{"formula": "BiSb2", "sg": "Cm, No. 8", "xc": "r2SCAN+rVV10", "average Bader volume per Bi atom [Å3]": 32.0, "average Bader volume per Sb atom [Å3]": 32.6}
{"formula": "Fr2LiCeCl6", "sg": "Fm-3m, No. 225", "xc": "r2SCAN+U", "magnetic moment on the cerium atom [μ_B]": 0.99}
{"formula": "NaUP3O11", "sg": "P2_1/c, No. 14", "xc": "r2SCAN", "E_f [eV/atom]": -2.6}
{"formula": "Y2RhGeSi", "sg": "C2/m, No. 12", "xc": "r2SCAN", "N_4d(E_F) of Y in states/(eV·Y atom)": 0.55, "N_4d(E_F) of Rh in states/(eV·Rh atom)": 0.45, "N_4s(E_F) of Ge in states/(eV·Ge atom)": 0.013, "N_4p(E_F) of Ge in states/(eV·Ge atom)": 0.18, "N_3p(E_F) of Si in states/(eV·Si atom)": 0.26}
{"formula": "LaPuNI2Br", "sg": "C2/m", "xc": "r2SCAN+rVV10", "Br 4p electron count per atom (filled states)": 5.2, "occupied Br 4p band center relative to the valence band maximum [eV]": -4.17}
{"formula": "TiTaO4", "sg": "Pc, No. 7", "xc": "r2SCAN+U", "E_hull [meV atom⁻¹]": 0.0, "ρ [g/cc]": 7.18, "ΔH_f (incl. SOC) [eV/atom]": -3.233}
{"formula": "Ba3Ga4Ge4", "sg": "C2/m, No. 12", "xc": "r2SCAN", "Ge 4s electron count per atom (filled states)": 1.4, "mean energy of the filled germanium 4s states measured from the Fermi level [eV]": -8.71, "Ge 4p electron count per atom (filled states)": 3.1, "mean energy of the filled germanium 4p states measured from the Fermi level [eV]": -3.02}
{"formula": "SrPt5P2", "sg": "Immm, No. 71", "xc": "r2SCAN", "average interband contribution to Im(ε) in the 800–2500 nm range": 32}
{"formula": "BaCu4As2", "sg": "Cmmm, No. 65", "xc": "r2SCAN", "hyperbolic window width [eV]": 0.00, "average interband contribution to Im(ε) in the 800–2500 nm range": 7.9}
{"formula": "Ag2Sn2Te3", "sg": "P21/c", "xc": "r2SCAN+rVV10", "average net Bader charge per Ag atom [e]": 0.13, "average net Bader charge per Sn atom [e]": 0.66, "average net Bader charge per Te atom [e]": -0.52}
{"formula": "La3FeAg", "sg": "C2/m, No. 12", "xc": "r2SCAN", "net spin moment [μB per atom]": 0.5}
{"formula": "TaMn2Pd9", "sg": "P4/mmm, No. 123", "xc": "r2SCAN", "shortest Mn–Pd bond length [angstrom]": 2.72, "nearest-neighbour Pd–Pd distance [angstrom]": 2.74, "shortest Ta–Pd bond length [angstrom]": 2.74}